Sr2In (P-62m) | DFT-r2SCAN | C11 36.1 GPa | C12 13.5 GPa | C13 17.9 GPa | C33 32.6 GPa | C44 19.1 GPa
Ag2 K2 Se4 Sn1 (P2/c) | r2SCAN+rVV10 | C44 17.2 GPa | C55 11.3 GPa | C66 14.0 GPa | C15 6.3 GPa | C25 -2.8 GPa | C35 -2.1 GPa
K4 O12 W3 Zn1 (P-1) | DFT-r2SCAN | C44 13.9 GPa | C55 12.8 GPa | C66 12.3 GPa | C14 3.7 GPa | C15 0.4 GPa | C16 -3.3 GPa
BaAs2O6 (P-31m) | DFT-r2SCAN | C11 265 GPa | C12 99.9 GPa | C13 56.3 GPa | C33 165 GPa | C44 42.0 GPa | C15 21.4 GPa
C16H12CoN2O4 (Cc) | r2SCAN+rVV10 | C46 -3.0 GPa
La6 Mg1 Y5 (Immm) | DFT-r2SCAN | C11 50.3 GPa | C12 30.1 GPa | C13 10.9 GPa | C22 40.5 GPa | C23 27.1 GPa | C33 53.1 GPa
F12 In2 O1 Zr3 (R-3m) | DFT-r2SCAN | C11 162 GPa | C12 62.1 GPa | C13 28.1 GPa | C33 60.2 GPa | C44 15.0 GPa | C14 0.4 GPa
Ga1 Ho1 Pt1 (Pnma) | DFT-r2SCAN | C44 59.8 GPa | C55 16.4 GPa | C66 29.3 GPa